{"formula": "tetragonal MgPd4Zn4", "sg": "I4/mmm", "xc": "DFT (PBEsol)", "D(E) averaged from about 0.2 eV below to about 0.2 eV above E_F [states/eV per atom]": 0.396}
{"formula": "L12-ordered Au3Cu", "case": "+2% biaxial strain in (111), no Poisson relaxation", "xc": "DFT (PBEsol)", "average in-plane normal stress (+ tensile, − compressive) [GPa]": 6.306}